pristine surface of amorphous InGaZnO₄, intact adsorbed SiMe4, θ = 0.86 nm⁻²
functional: r²SCAN on r²SCAN+rVV10 geometries
remark: one small patch, and a learned potential made the glass
E_vac(with adsorbate) − E_vac(without adsorbate): -0.82 eV

bare (0001) β-Si₃N₄, intact adsorbed dicobalt hexacarbonyl tert-butylacetylene, θ = 0.67 nm⁻²
functional: r²SCAN on r²SCAN+rVV10 geometries
remark: the surface is metastable, as it has a lower form; partly dissociated, with a bond stretched by over 18%; at best metastable, as a reacted form is lower; a bond of the surface opens
E_vac(with adsorbate) − E_vac(without adsorbate): 0.03 eV

unpassivated germanium (100) in the p(2×2) tilted-dimer structure, intact adsorbed BuSH, θ = 0.78 nm⁻²
functional: r²SCAN on r²SCAN+rVV10 geometries
E_vac(with adsorbate) − E_vac(without adsorbate): -0.70 eV

zinc-blende ZnS(110), with one H2S for each top Zn, a third of them split into SH and H, reacted O3 (split into HO2 (with H from the slab, on S) and HOS (with SH from the slab, on Zn)), coverage 0.82 per nm²
functional: r²SCAN on r²SCAN+rVV10 geometries
remark: the surface is metastable, as it has a lower form; other products may be lower
E_vac(with adsorbate) − E_vac(without adsorbate): 0.24 eV

(-111)-oriented monoclinic HfO₂ after surface hydroxylation (2.3 × 10¹⁴ terminal and 2.3 × 10¹⁴ bridging OH groups/cm²), intact adsorbed TiI4, θ = 0.76 nm⁻²
functional: r²SCAN on r²SCAN+rVV10 geometries
remark: a bond of the surface opens
E_vac(with adsorbate) − E_vac(without adsorbate): 0.42 eV

bare anatase TiO2(101), intact adsorbed HF, coverage 0.86 per nm²
functional: r²SCAN on r²SCAN+rVV10 geometries
E_vac(with adsorbate) − E_vac(without adsorbate): 0.04 eV

hydroxylated hexagonal La2O3(0001), with 10.0 OH per nm², reacted XeF2 (split into Xe (with no bond to the surface) and 2 × F (on La)), coverage 0.83 per nm²
functional: r²SCAN on r²SCAN+rVV10 geometries
remark: one of several forms of this termination; the surface is metastable, as it has a lower form; other products may be lower
E_vac(with adsorbate) − E_vac(without adsorbate): 0.98 eV

α-cristobalite SiO2(101) with 4.9 single silanols per nm², adsorbed product of the step O-Ge(OMe)3* + Sb(SiMe3)3 → O-Ge(OMe)2(Sb(SiMe3)2)* + SiMe3(OMe) (earlier: Ge(OMe)4 binds at O-H and loses OMe as MeOH), coverage 0.61 per nm²
functional: r²SCAN on r²SCAN+rVV10 geometries
remark: the product may have lower forms
E_vac(with adsorbate) − E_vac(without adsorbate): -0.88 eV

bare monoclinic ZrO2(-111), intact adsorbed BuSH, coverage 0.75 per nm²
functional: r²SCAN on r²SCAN+rVV10 geometries
remark: at best metastable, as a reacted form is lower
E_vac(with adsorbate) − E_vac(without adsorbate): -0.30 eV

hydroxylated β-Ga2O3(010), with 5.8 terminal OH and 5.8 bridging OH per nm², adsorbed product of the step OH* + HCOOH → O2CH* + H2O, coverage 0.73 per nm²
functional: r²SCAN on r²SCAN+rVV10 geometries
remark: the product may have lower forms
E_vac(with adsorbate) − E_vac(without adsorbate): -0.03 eV

amorphous Si₂N₂O terminated with 1.7 NH₂, 3.4 OH and 3.4 NH per nm², intact adsorbed Hf(NMe2)4, θ = 0.85 nm⁻²
functional: r²SCAN on r²SCAN+rVV10 geometries
remark: one small patch, and a learned potential made the glass; the surface is metastable, as it has a lower form
E_vac(with adsorbate) − E_vac(without adsorbate): -0.36 eV

bare Cu2O(111), intact adsorbed pyridine, coverage 0.81 per nm²
functional: r²SCAN on r²SCAN+rVV10 geometries
remark: another termination may be more stable; the surface is metastable, as it has a lower form; includes a rearrangement of the slab
E_vac(with adsorbate) − E_vac(without adsorbate): -1.42 eV

bare InAs(110), adsorbed product of the step N2H4 → NHNH2* + H* (N2H4 dissociates at a bond to H), coverage 0.64 per nm²
functional: r²SCAN on r²SCAN+rVV10 geometries
remark: the product may have lower forms
E_vac(with adsorbate) − E_vac(without adsorbate): -0.24 eV

Si₀.₅Ge₀.₅(100)-(2×1) slab whose dimer atoms each carry one H, reacted InCl3 (inserted into a surface Ge-Si bond), θ = 0.82 nm⁻²
functional: r²SCAN on r²SCAN+rVV10 geometries
remark: one random arrangement of the alloy; other products may be lower
E_vac(with adsorbate) − E_vac(without adsorbate): 1.10 eV

clean (10-10) surface of GaN, intact adsorbed Si2Cl6, θ = 1.01 nm⁻²
functional: r²SCAN on r²SCAN+rVV10 geometries
remark: partly dissociated, with a bond stretched by over 18%; at best metastable, as a reacted form is lower
E_vac(with adsorbate) − E_vac(without adsorbate): 0.07 eV

bare 4H-polytype SiC(11-20), intact adsorbed aniline, θ = 0.93 nm⁻²
functional: r²SCAN on r²SCAN+rVV10 geometries
E_vac(with adsorbate) − E_vac(without adsorbate): -1.16 eV